crystal, space group, functional, remark, total-energy difference E − E_Pm [meV per atom]
wurtzite GeSi, -, GFN1-xTB (tight binding), -, 26.53
cubic AuPt, "Pm-3m, No. 221", LDA, doubtful: it includes the strain energy of another functional's geometry, 64.07
hexagonal GaIn3N4, "P6_3mc, No. 186", MACE-MPA-0 (machine-learned potential), -, -15.92